| compound | symmetry | case | method | remark | result |
|---|---|---|---|---|---|
| reaction Rh(cyclo[CH2CH2CHCHCH2CHCHCH])(Cp)* → Rh(Cp)* + cyclo[CH2CH2CHCHCH2CHCHCH]* on Rh(211) | - | - | harmonic transition-state theory on RPBE//rev-vdW-DF2 | an adsorbate's ring lies on the surface, and has nearly left its metal | log10 of the forward rate constant in s⁻¹ at 200 °C 11.8; log10 of the forward rate constant in s⁻¹ at 300 °C 12.1; log10 of the forward rate constant in s⁻¹ at 400 °C 12.3; lg(k_rev/s⁻¹) at 300 °C, site-normalised, unit coverages 3.4 |
| tungsten | Pm-3n, No. 223 | Li in an interstitial position | PBEsol on r²SCAN geometries | not checked against measurements | heat of solution of Li from bulk lithium 5.29 eV |
| N(CH3)2 on Mo3Si(110) with Si termination and an C precoverage of 8.9 per nm² | - | 1.35 nm² surface supercell | r²SCAN+rVV10//rev-vdW-DF2 | the same calculation in rev-vdW-DF2 missed its lab check on clean surfaces; the surface itself rearranges; may include a further rebuilding of the surface | formation energy referenced to gas-phase CH4, NH3 and H2 0.68 eV; ΔΔE_ads vs. clean surface (positive = weaker binding) -0.52 eV |
| amorphous phase of InGaZnO4 (270 K/ps quench) | - | Zn atom (neighbours O at 1.94, 2.07 and 2.08 Å; nearest metal In at 2.82 Å; 1.66 Å from the defect) with the most spin in its sphere at an O vacancy with one H 3.0 Å away (charge 0; as H on metal; the missing O was bonded to 1 In, 1 Ga and 1 Zn; the metals nearest to the vacant site are Zn at 1.7 Å, In at 2.1 Å, Ga at 2.5 Å, Zn at 3.2 Å and Zn at 3.5 Å) | LAK on r²SCAN geometries | a learned potential made the glass; this form is never the stable one in HSE06 | s contribution to the local spin moment in the PAW sphere 0.093 electrons; p-projected spin density integrated over the atomic PAW sphere 0.065 electrons; d-orbital spin population in the atom's PAW sphere -0.002 electrons |
| F-terminated amorphous HfO2 (6.7 F nm⁻²) | - | F atom (bonded to 4 Hf of the surface) of reacted NF3 (split into NO (with O from the slab, with no bond to the surface) and 3 × F (on Hf)), adsorbate coverage of 0.84 per nm² | HSE06 ΔSCF on r²SCAN+rVV10 geometries | its lab check passed, but had no case like this; one small patch, and a learned potential made the glass; the surface is metastable, as it has a lower form; other products may be lower | F 1s core-level binding energy (CLBE, from the surface's pre-adsorption vacuum level, aligned to one measured peak) 691.21 eV |
| reaction Sc(MeCp)3* → Sc(MeCp)2* + (MeCp)* on Al/Sc-terminated Al3Sc(111) precovered with 15.3 Al per nm² | - | 2.03 nm² surface supercell | optB88-vdW//rev-vdW-DF2 | the same calculation in rev-vdW-DF2 missed its lab check on clean surfaces' barriers; the barrier may be too high, as the path starts above the reactants' lowest state; only an estimate, as no saddle converged; the clean surface's value is doubtful | E_TS(covered) − E_TS(clean), both relative to the gas phase 0.46 eV |
| c-silicon | - | complex of a substitutional C atom and Fe in an interstitial position, total magnetization (μB): 3 for q = +1, 2 for q = 0, metastable minimum for q = +1 | HISS | the pair isn't bound at some charges; such barriers missed their lab check, and real ones can be far lower | classical electron-capture energy barrier from the crossing of the configuration-coordinate curves, initial charge +1 0.07 eV; Marcus barrier for conduction-band electron capture by the +1 charge state 0.06 eV; activation barrier for capture of a hole at charge 0, Marcus model 1.86 eV |
| zinc-blende InP | F-43m | In on P's site, net spin 2 μB at charge 0 and 1 μB at charge -1 | HSE06 + one-dimensional multiphonon theory | from an extrapolated curve; other routes probably dominate; such values missed their lab check badly, and real capture can be far faster | σ_n (direct multiphonon, 300 K, q = 0) 4e-19 cm²; σ_n (direct multiphonon, 150 K, q = 0) 5.8e-19 cm²; σ_n (direct multiphonon, 450 K, q = 0) 3e-19 cm²; electron capture coefficient C_n at room temperature by direct multiphonon capture, initial charge state 0 1.7e-11 cm³/s; apparent activation energy for thermally activated electron capture, from σ_n(T) near 300 K, capture at charge 0 -0.02 eV; σ_p (direct multiphonon, 300 K, q = -1) 5.4e-22 cm² |
| Ag(111) at zero adsorbate coverage | - | etch step CCl4(g) → CCl3 (on 1 Ag) + Cl (on 3 Ag) (CCl4 breaking its C-Cl bond), surface unit cell of 1.15 nm² | transition-state theory on rev-vdW-DF2//r²SCAN+rVV10 | not checked against measurements | log10 of the rate of passing over the activation barrier in s⁻¹ per available site, gas reactant at 1 Torr, 25 °C 4.4; log10 of the rate of passing over the activation barrier in s⁻¹ per available site, gas reactant at 1 Torr, 250 °C 3.6; log10 of the rate of passing over the activation barrier in s⁻¹ per available site, gas reactant at 1 Torr, 600 °C 3.4; log10 of the first-order rate constant in s⁻¹ for reaction of the adsorbed reactant at 25 °C 9.6; log10 of the first-order rate constant in s⁻¹ for reaction of the adsorbed reactant at 250 °C 11.1; log10 of the first-order rate constant in s⁻¹ for reaction of the adsorbed reactant at 600 °C 11.9 |
| wurtzite AlN | P63mc | Co on Al's site, charge -1, spin 3/2, about C3v symmetry, nucleus: Al with 4 N at 1.89 Å, 4.99 Å from the atom with the most spin | r²SCAN on HSE06 geometries | - | e²qQ/h of ²⁷Al 0.55 MHz; net spin within the atom's Voronoi cell 0.002 electrons |
| α-cristobalite SiO2(101) with 4.9 single silanols per nm² | - | reaction O-InMe2* + MeNH2 → O-InMe(NHMe)* + CH4 (co-reactant's ligand exchange; following O-H* + InMe3 → O-InMe2* + CH4; the grafted In is bonded to one O and one OH of the surface), 1.63 nm² cell | rev-vdW-DF2//r²SCAN+rVV10 | r2SCAN+rVV10 missed its lab check on barriers | E_act (adsorbed reactants → TS) 1.17 eV; transition-state energy relative to the separated reactants 0.18 eV |
| tantalum mononitride | P-6m2, No. 187 | dissolved Na, chemical potentials bounded by the elemental phases or spontaneous vacancy formation, competing compounds not considered | DFT-r2SCAN | not checked against measurements; a structure wasn't relaxed in its final electronic state | Q_int (equilibrium, Ta-rich, from the most stable site) 10.28 eV; Q_int (equilibrium, N-rich, from the most stable site) 12.93 eV |
| host oxygen atom close to the HfO2/Si(001) interface | - | 0.0 Å into the Si from interface 1, the upper (001) face of Si against HfO2, total charge +1, reaction: H in a bond of the channel → H on the interface's O | r²SCAN + harmonic transition-state theory | one path at one site in one model; an end point may not be fully relaxed; the products have a lower arrangement; only H's modes are counted; no tunnelling; not checked against measurements | kinetic isotope effect on the reverse rate constant, k_H/k_D, at 125 °C 4.9; kinetic isotope effect on the reverse rate constant, k_H/k_D, at 400 °C 2.6 |
| substitutional vanadium on an nickel site in a-Ni55W45 | - | averaged over sites | DFT-r2SCAN | not checked against measurements; a learned potential made the glass | ΔE_sub, reference: bulk V, bulk Ni -0.07 eV |
| hydroxylated α-Al2O3(0001) slab carrying 15.3 bridging OH groups per square nanometer of surface | - | surface O atom (bonded to H, and to Mo of the adsorbate; donating an H bond to O; 0.9 Å above the adsorbate-free surface's top heavy atom) beside reacted MoCl5 (turned into Cl5HMoO (with OH from the slab, with no bond to the surface)), adsorbate coverage of 0.73 per nm² | HSE06 ΔSCF on r²SCAN+rVV10 geometries | its lab check passed, but had no case like this; other products may be lower | O 1s core-level binding energy (CLBE, from the surface's pre-adsorption vacuum level, aligned to one measured peak) 535.47 eV; ΔBE(O 1s) vs. the substrate peak 1.31 eV |
| reaction Al(CH3CH(CH2)CH3)2Cl* → Al(CH3CH(CH2)CH3)Cl* + CH3CH(CH2)CH3* on Al-terminated D023-ZrAl3(110) | - | - | rev-vdW-DF2 | this method missed its lab check; no saddle, as the path falls straight to the products; the top lies below the separated reactants or products | energy barrier of the proposed pathway from the adsorbed reactant -0.06 eV; peak energy of the proposed reaction pathway with respect to the gaseous reactant -1.71 eV |
| Ru(EtCp)2 adsorbed on Al/Ru-terminated RuAl(110) | - | - | rev-vdW-DF2 | this method missed its lab check on binding energies | Gibbs adsorption energy within the harmonic approximation at 200 °C and 10 Pa 0.03 eV; Gibbs adsorption energy within the harmonic approximation at 300 °C and 10 Pa 0.32 eV; Gibbs adsorption energy within the harmonic approximation at 400 °C and 10 Pa 0.61 eV |
| amorphous mixed oxide of indium, gallium and zinc in the atomic proportions 10:1:1 | - | O atom (bonded to 3 In and 1 Zn; 2.57 Å from the defect) at interstitial H (charge -1; as H on metal; nearest metals In at 1.9 Å, In at 2.0 Å, Zn at 2.5 Å, In at 3.0 Å and In at 3.6 Å) | HSE06 on r²SCAN geometries | such values missed their lab check; a learned potential made the glass; usually not the lowest form at this charge | ¹⁷O QCC (C_Q) -3.54 MHz |
| AlP (F-43m) with Te on 6.25% of the P sites (1.5×10²¹ cm⁻³) | - | periodic array of neutral dopants, at the undoped r2SCAN lattice, no spin-orbit coupling | TASK on r²SCAN geometries | not checked against measurements | free-electron density normalized to the dopant density (n/N_dop) 1 |
| NH3(ads) on PF3-precovered Mo(110) with a PF3 areal density of 3.6 × 10^14 cm⁻² | - | 1.12 nm² surface supercell | optB88-vdW//rev-vdW-DF2 | the same calculation in rev-vdW-DF2 missed its lab check on clean surfaces | adsorption energy E_ads (negative = bound) -1.46 eV; ΔΔE_ads vs. clean surface (positive = weaker binding) -0.34 eV |
| H2(ads) → 2 H(ads) on Ru(0001) with 6.9 preadsorbed Cl atoms per nm² | - | 1.02 nm² surface supercell | harmonic transition-state theory on rev-vdW-DF2 | this method missed its lab check on clean surfaces' barriers; any barrier to entering the layer is left out | decadic logarithm of the reactive sticking coefficient at 300 °C in the absence of blocking by the layer -1.8 |
| Ruddlesden-Popper Sr4Ti3O10 with 1 Ba for Sr in 2 formula units | - | stress-free, space group Amm2, the ideal Ruddlesden-Popper cell's axes a ≤ b | DFT (LDA) | the same calculation in r2SCAN+rVV10 missed its lab check | frequency of the soft mode polarized along a 73 1/cm; frequency of the soft mode polarized along b 73 1/cm; soft-mode frequency (E ∥ c) 186 1/cm; ratio of the soft-mode dielectric strength to the ionic permittivity along a 0.17; relative weight of the soft mode in the phonon part of the permittivity (E ∥ b) 0.17; relative contribution of the soft mode to the lattice dielectric constant along c 0.23 |
| GaMe3 adsorbed on bare Ge(111), with adatoms and rest atoms (2×2) | - | coverage 0.60 per nm², reacted: split into GaC2H6 (on Ge) and CH3 (on Ge), 1 Ga-C bond opened | HSE06-D3//r²SCAN+rVV10 | the same calculation in r2SCAN+rVV10 missed its lab check; other products may be lower | reactive chemisorption energy, gas-phase reference (negative = exothermic) -2.02 eV |
| bare hexagonal La2O3(0001) | - | surface O atom (bonded to 4 La; 1.1 Å below the adsorbate-free surface's top heavy atom) beside reacted H2S (split into SH (on La) and H (on O)), coverage 0.83 per nm² | HSE06 ΔSCF on r²SCAN+rVV10 geometries | its lab check passed, but had no case like this; the substrate's O line converged slowly; other products may be lower; a little less sure, as it converged slowly | ΔBE(O 1s) vs. the substrate peak -0.24 eV |